First-principles data

Formula & Space group & Case & Theory & Remark & Result \\
\hline
gas-phase dissociative ionization e⁻ + AsH2Me → AsHMe + H⁺ + 2 e⁻ & - & - & ωB97M-V//ωB97X-D3(BJ) & not checked against measurements & thermodynamic threshold (T = 0 K) 16.51 eV \\
cubic boron arsenide & F$\bar{4}$3m & Si replacing B & DFT-HSE06 & - & shortest Si–As bond length, q = +1 2.26 Å; distance of the Si atom from the lattice site, charge +1 0.02 Å \\
copper germanide (Cu$_3$Ge) & Pmmn & shear displacement by [010] across the (001) plane, cut between planes with d = 1.48 Å, axes chosen so that a > c > b & RPBE on r2SCAN geometries & not checked against measurements; the true top may lie between two points & unstable stacking energy, atoms relaxed laterally as well as along the fault normal 624 mJ/m² \\
O interstitial in an amorphous In-Ga mixed oxide (In:Ga = 1:1 by moles of metal) & - & at a site where it rests at charge 0 as a peroxide ion, with O bonded to In at 2.24 Å, In at 2.39 Å, In at 2.63 Å, and O bonded to In at 2.13 Å, In at 2.17 Å, Ga at 2.34 Å & DFT-HSE06 & a learned potential made the glass; not checked against measurements, and a related check on crystals missed; the RPA puts such levels lower in energy; one site in one model & charge-state transition level (0/-2) under the CBM 1.10 eV \\
amorphous Si3N4 with 4.3 NH2 and 4.3 NH per nm² & - & reaction N-H* + Ru(EtCp)(dmpd) → N-Ru(EtCp)* + Hdmpd (Ru(EtCp)(dmpd) = (2,4-dimethylpentadienyl)(ethylcyclopentadienyl)ruthenium) at a full inhibitor layer of butanal (bound by butanal → C4H8O*; 0.9 per nm²), 1.16 nm² cell & HSE06-D3(BJ)//r2SCAN+rVV10 & not checked against measurements; its edge-sharing tetrahedra may be unusually reactive; one patch of a glass that a learned potential made; the slab has a lower form & reaction energy with the products still adsorbed, referenced to the separated reactants -0.28 eV; reaction energy from the separated reactants to the separated products 0.50 eV \\
adsorbed CH$_3$OH on Pt(111) & - & - & r2SCAN+rVV10//rev-vdW-DF2 & the same calculation in rev-vdW-DF2 missed its lab check & E$_{ad}$ (negative = bound) -0.74 eV; reaction energy to form it from the gases CH$_4$, H$_2$O and H$_2$ 0.54 eV \\
HCO(ads) → CO(ads) + H(ads) on Si-terminated TaSi$_2$(10$\bar{1}$2) & - & - & rev-vdW-DF2 & the surface itself rearranges & stretched C-H bond length in the TS geometry (bond breaking) 1.67 Å; ν$_{imag}$ of the transition state (magnitude, slab frozen) 903 cm-1; net Bader charge of the adsorbate at the transition state -1.50 e; E$_{ZPE}$(TS) − E$_{ZPE}$(IS) -0.15 eV \\
melt-quenched TiN film of about 15 Å thickness between two fcc Ir(111) crystals & - & mean of 3 small samples, listed from the bottom up, close-packed rows parallel, the two leads aligned & r2SCAN + Landauer transport & this method missed its lab check on sharp joins of pure metals; a learned potential made the glass & resistance-area product 7.73 fΩ m² \\
freestanding (101)-oriented nonpolar Pbcn Hf$_{0.5}$Zr$_{0.5}$O$_2$ thin film with a thickness of 5 cation layers & - & indices defined for lattice constants 4.9, 5.7, 5.2 Å, hafnium and zirconium occupying alternate planes, nothing adsorbed & r2SCAN+rVV10 & not checked against measurements; it may have no barrier to the lower form; only metastable & eff. coordination no., cation layer 1 from the higher-vacuum-level side 5.1; eff. coordination no., cation layer 2 from the higher-vacuum-level side 5.4; eff. coordination no., cation layer 3 from the higher-vacuum-level side 5.7; eff. coordination no., cation layer 4 from the higher-vacuum-level side 5.6; eff. coordination no., cation layer 5 from the higher-vacuum-level side 4.5 \\
reaction Ru(acac)2(CO)* → Ru(acac)(CO)* + acac* on Ru/Si-terminated CsCl-type RuSi(110) & - & acac: acetylacetonate & rev-vdW-DF2 & this method puts whole depositions too far uphill & energy change of the surface reaction, each species adsorbed on its own -0.33 eV \\
monoclinic hafnium oxide & - & P replacing O, O site with 3 Hf ligands, mean bond length 2.08 Å, net spin moment 1 μB when the charge is +2 and 0 μB when it is +1, metastable geometry at charge +1 & DFT-r2SCAN & it has rearranged away from the named sites; one charge is never the lowest (negative U) & mass-weighted displacement ΔQ between charge states +2 and +1 2.34 amu^½ Å; max. atomic displacement, +2/+1 0.19 Å \\
TiO$_2$ in the rutile structure & - & (101) epi layer, imposed strain = 25% of the fully clamped value on IrO$_2$, sp. gr. P21/c & HSE06 on r2SCAN+rVV10 geometries & not checked against measurements & calculated bandgap 3.4 eV \\
low-cristobalite SiO$_2$ (101) facet terminated by single silanols at 4.9/nm² & - & N atom (in C10H24MoN3; bonded to 2 C and Mo) of the adsorbed product of the step O-H* + Mo(NtBu)2(NMe2)2 → O-Mo(NtBu)2(NMe2)* + HNMe2, surface coverage 0.61 nm⁻² & r2SCAN ΔSCF on r2SCAN+rVV10 geometries & not checked against measurements; the product may have lower forms & core-level N 1s binding-energy shift (relative to N bonded to 2 C and Mo in gaseous Mo(NtBu)2(NMe2)2) 0.89 eV; initial-state part of the N 1s shift (relative to N bonded to 2 C and Mo in gaseous Mo(NtBu)2(NMe2)2) 1.47 eV; final-state (screening) part of the N 1s shift (relative to N bonded to 2 C and Mo in gaseous Mo(NtBu)2(NMe2)2) -0.58 eV \\
isolated neutral Fe–Se atom pair & - & sign convention: + for a positive Se end, state: lowest found & scalar-relativistic r2SCAN & - & permanent dipole moment (PDM) at R = 0.6 Å 2.55 D; permanent dipole moment (PDM) at R = 0.7 Å 1.45 D; permanent dipole moment (PDM) at R = 0.8 Å -0.79 D; permanent dipole moment (PDM) at R = 0.9 Å -0.49 D; permanent dipole moment (PDM) at R = 1 Å -0.14 D; permanent dipole moment (PDM) at R = 1.1 Å 0.87 D \\
trimethyl(pyrrolidino)silane adsorbed on Si(100)-(2×1), with one Cl on each dimer atom & - & coverage 0.85 × 10¹⁴ cm⁻², molecular state & RPBE-D3//r2SCAN+rVV10 & not checked against measurements & energy of adsorption, negative when adsorption is favorable -0.51 eV \\
the reaction Ir(C2H4)2(acac)* + O* → Ir(C2H4)2* + CH3C(O)2CHC(CH3)O* on Ir(211) & - & acac: acetylacetonate & r2SCAN+rVV10//rev-vdW-DF2 & this method puts whole depositions too far uphill & energy change of the surface reaction, each species adsorbed on its own -1.03 eV \\
h-boron nitride & P6$_3$/mmc & vacancy–H defect pair (V$_{\mathrm{N}}$–H$_{\mathrm{i}}$), at the measured lattice, charge -1, spin 1/2, about Cs symmetry, nucleus: B with 3 N at 1.42 to 1.43 Å, 2.39 Å from the atom with the most spin & DFT-HSE06 & in a test radical the isotropic part was over 25% off the all-electron value & smallest-magnitude ¹¹B A-tensor principal component 0.87 MHz; intermediate-magnitude principal value of the ¹¹B hyperfine tensor 2.30 MHz; largest-magnitude principal value of the ¹¹B hyperfine tensor 12.2 MHz; core-polarization correction to the ¹¹B Fermi-contact hyperfine coupling -6.01 MHz \\
upward diffusion of subsurface oxygen at the Al/Ir-terminated (110) facet of IrAl & - & surface coverage of 9.8 O atoms per nm², 5 per supercell, most weakly adsorbed atom going from its most favorable site no deeper than 2.15 Å to its most favorable surface site, the rest left on the surface & r2SCAN+rVV10 + harmonic transition-state theory on rescaled rev-vdW-DF2 geometries and vibrations & not checked against measurements; the saddle leads to a state with another adatom moved & lg(k/s⁻¹) at 200 °C 9.3; lg(k/s⁻¹) at 300 °C 9.9; lg(k/s⁻¹) at 400 °C 10.4 \\
electron-induced dipolar dissociation of gaseous TeO(OH)$_2$ into TeO(OH)⁺ and OH⁻ & - & - & B2GP-PLYP-D3(BJ)//ωB97X-D3(BJ) & not checked against measurements & thermodynamic threshold (T = 0 K) 10.00 eV \\
amorphous form of InGaZnO$_4$ & - & O atom (bonded to 2 In, 1 Ga and 1 Zn; 2.97 Å from the defect) at an O vacancy holding two H (charge 0; as two H on metals; the missing O was bonded to 1 Ga and 3 Zn; nearest metals Zn at 1.7 Å, Zn at 1.9 Å, Zn at 2.5 Å, Ga at 3.1 Å and In at 3.4 Å) & LAK on r2SCAN geometries & such values missed their lab check; a learned potential made the glass & ¹⁷O QCC (C_Q) -1.51 MHz \\
aqueous complexation reaction [Au(H$_2$O)$_4$]3+ + C$_2$H$_7$NO = [Au(C$_2$H$_7$NO)(H$_2$O)$_3$]3+ + H$_2$O & - & ligand, in any protonation state: ethanolamine & ωB97M-V/SMD//B3LYP-D4 with 12 explicit outer waters & this method missed its lab check; the method's mean absolute error on like measurements is 1.8 log units & log10 K$_{assoc}$ at T = 25 °C 14.4; standard Gibbs free energy of reaction at 25 °C -82.2 kJ/mol \\
the reaction CHC* → CH* + C* on Si-terminated tetragonal MoSi2(112) & - & - & optB88-vdW//rev-vdW-DF2 & not checked against measurements; the surface itself rearranges & energy change of the surface reaction, each species adsorbed on its own 0.55 eV \\
N-decorated O vacancy near the interface of amorphous Al$_2$O$_3$ on amorphous InGa$_3$Zn$_2$O$_8$ & - & at a depth of 0.7 Å in amorphous Al$_2$O$_3$ from interface 1 & DFT-HSE06 & one site in one model; a lower structure may be missing; includes a wider rearrangement of the stack; not checked against measurements & passivation reaction energy at the midgap Fermi level of amorphous InGa$_3$Zn$_2$O$_8$, chemical potential set by N$_2$ molecules (negative if exothermic) 3.28 eV; reaction energy of passivation by NH$_3$ with release of 3/2 H$_2$, Fermi level at midgap of amorphous InGa$_3$Zn$_2$O$_8$ (negative = exothermic) 4.39 eV \\
adsorbed NO on bare Ti(0001) & - & coverage 0.84 × 10¹⁴ cm⁻², molecular state & r2SCAN+rVV10 & the slab's magnetism is unchecked; the slab's magnetism is probably much exaggerated; at best metastable, as a reacted form is lower in r2SCAN+rVV10 & surface distortion energy 0.25 eV; adsorbate strain energy (distortion/interaction analysis) 2.17 eV; adsorbate-surface interaction energy relative to the deformed fragments -8.28 eV; nonlocal dispersion contribution to the adsorption energy -0.18 eV; ΔZPE of adsorption 0.04 eV; highest-frequency harmonic mode of the adsorbate 898 cm-1 \\